First-principles data

We ran r²SCAN on LuScO3 (P21/m) and found that its volumetric mass density is 7.423 g cm⁻³, its nearest-neighbor distance averaged over all atoms is 2.091 Å, its unit-cell parameter a is 5.697 Å, its lattice constant b is 3.603 Å, its c-axis lattice parameter is 5.849 Å and its β (conventional cell) is 93.30 degrees.

We ran r²SCAN on BeTe (F-43m) and found that its volumetric mass density is 5.012 g cm⁻³, its nearest-neighbor distance averaged over all atoms is 2.450 Å, its unit-cell parameter a is 5.657 Å and its average nearest-neighbor distance at the 4-coordinate Te site is 2.450 Å. Measurements on it find a density of 5.09 g/cm³ (zincblende, calculated (X-ray) density) and a = 5.626 Å (sphalerite, 298 K).

We ran r²SCAN on TaNb₃P₄O₄ (Cm) and found that its volumetric mass density is 4.682 g cm⁻³, its nearest-neighbor distance averaged over all atoms is 2.048 Å, its unit-cell parameter a is 17.61 Å, its lattice constant b is 3.868 Å, its c-axis lattice parameter is 7.140 Å and its β (conventional cell) is 109.2 degrees.

We ran GGA-PBEsol on LaAgTe₂ (P4̄2₁m) and found that its volumetric mass density is 6.585 g cm⁻³, its nearest-neighbor distance averaged over all atoms is 2.963 Å, its unit-cell parameter a is 7.166 Å, its c-axis lattice parameter is 4.930 Å and its average nearest-neighbor distance at the 6-coordinate La site is 3.149 Å.

When tantalum digermanide (TaGe₂) (Fddd) is calculated with r²SCAN, the volumetric mass density is 11.15 g cm⁻³, the nearest-neighbor distance averaged over all atoms is 2.612 Å, the unit-cell parameter a is 4.967 Å, the lattice constant b is 8.812 Å, the c-axis lattice parameter is 8.876 Å and the average nearest-neighbor distance at the 10-coordinate Ta site is 2.814 Å. Measurements on TaGe2 (CrSi2 type, P6222) find a density of 11.28 g/cm³ (pycnometric).

When η-Ti₃N₂ is calculated with r²SCAN, the volumetric mass density is 4.997 g cm⁻³, the nearest-neighbor distance averaged over all atoms is 2.137 Å, the unit-cell parameter a is 2.938 Å, the c-axis lattice parameter is 22.88 Å and the Ti-site bond distance averaged over the first neighbor shell is 2.140 Å.

We ran r²SCAN on Mg₃ZnS₂Te₂ (C2) and found that its volumetric mass density is 3.563 g cm⁻³, its nearest-neighbor distance averaged over all atoms is 2.480 Å, its unit-cell parameter a is 13.21 Å, its lattice constant b is 6.010 Å, its c-axis lattice parameter is 5.979 Å and its β (conventional cell) is 116.1 degrees.

When NbW₂S₄ (C2/m) is calculated with r²SCAN, the volumetric mass density is 8.391 g cm⁻³, the nearest-neighbor distance averaged over all atoms is 2.441 Å, the unit-cell parameter a is 13.41 Å, the lattice constant b is 3.150 Å, the c-axis lattice parameter is 5.994 Å and the β (conventional cell) is 113.1 degrees.

When Mg₂SiGePSb₃ (P1) is calculated with r²SCAN, the volumetric mass density is 4.026 g cm⁻³, the nearest-neighbor distance averaged over all atoms is 2.472 Å, the unit-cell parameter a is 6.183 Å, the lattice constant b is 6.298 Å, the c-axis lattice parameter is 7.201 Å and the average distance between Si and its 4 nearest neighbours is 2.504 Å.

When Cd₂ZnSe₃ (Cc) is calculated with HSE, the volumetric mass density is 5.425 g cm⁻³, the nearest-neighbor distance averaged over all atoms is 2.534 Å, the unit-cell parameter a is 7.333 Å, the lattice constant b is 12.74 Å, the c-axis lattice parameter is 7.315 Å and the β (conventional cell) is 109.2 degrees.

When TiFeCuIn (F4̄3m) is calculated with r²SCAN (remark: not the ground state; doubtful), the volumetric mass density is 7.777 g cm⁻³, the nearest-neighbor distance averaged over all atoms is 2.694 Å, the unit-cell parameter a is 6.222 Å and the average nearest-neighbor distance at the 8-coordinate Fe site is 2.694 Å.

When In₃BNP₃ (Cm) is calculated with r²SCAN, the volumetric mass density is 4.914 g cm⁻³, the nearest-neighbor distance averaged over all atoms is 2.095 Å, the unit-cell parameter a is 12.46 Å, the lattice constant b is 3.801 Å, the c-axis lattice parameter is 6.653 Å and the β (conventional cell) is 97.73 degrees.